DFT results

A surface Ga atom (bonded to 3 O, and to F of the adsorbate; 1.6 Å below the adsorbate-free surface's top heavy atom) beside reacted F2 (split into F (on Ga and Zn) and F (on Zn)) on bare amorphous InGaZnO4 (coverage 0.86 per nm²) was studied in HSE06 ΔSCF on r2SCAN+rVV10 geometries (remark: its lab check passed, but had no case like this; one small patch, and a learned potential made the glass; its calibration, in a metal, may not carry over; other products may be lower), where its Ga 2p3/2 core-level binding energy (CLBE, from the surface's pre-adsorption vacuum level, aligned to one measured peak) equals 1123.17 eV.